Calculated properties

Y2PtAl3 (R-3m); BEEF-vdW; volume: 19.5 Å³/atom
SrAgZnGe2 (I-4m2); optPBE-vdW; volume: 21.8 Å³/atom
cubic Co$_{4}$IrNb (F$\bar{4}$3m); r2SCAN+rVV10; energy of formation: -0.20 eV/atom
tetragonal TiTlAuAg$_{2}$Te$_{4}$ (P$\bar{4}$2m); PBEsol; hole mass (harmonic mean over directions): 0.387 m_e; elastic constant C11: 48.56 GPa; elastic constant C12: 31.41 GPa; elastic constant C13: 31.65 GPa; elastic constant C33: 50.49 GPa